Computed values

compound & system & method & remark & reaction energy with each species adsorbed separately [eV] \\
\hline
elementary step Al(CH3)2* + * → Al(CH3)* + CH3* on Al-terminated NiAl(100) & - & rev-vdW-DF2 & this method puts whole depositions too far uphill & -0.82 \\
Rh(hfac)(CO)2* → Rh(CO)2* + hfac* on the Rh(100) surface & hfac: hexafluoroacetylacetonate & RPBE//rev-vdW-DF2 & this method puts whole depositions too far uphill & -0.17 \\
reaction Ir(chd)* → Ir* + chd* on Ir(100) & chd: 1,3-cyclohexadiene & RPBE//rev-vdW-DF2 & this method puts whole depositions too far uphill & 0.52 \\
dissociation of adsorbed CCHCHCHCHC into adsorbed CCHCHCCHC and H on the Al/Ru-terminated RuAl(110) surface & - & rev-vdW-DF2 & not checked against measurements & 0.08 \\